Mo2Ta (I4/mmm, #139) by rSCAN => DOS near E_F (about ±0.2 eV) 0.405 states/eV per atom, average electron speed at the Fermi level 8.143 10⁵ m/s
Al4MoTi (Amm2, #38), (010)-plane biaxial strain: +2%, cell clamped out of plane by optB88-vdW => DOS near E_F (about ±0.2 eV) 0.664 states/eV per atom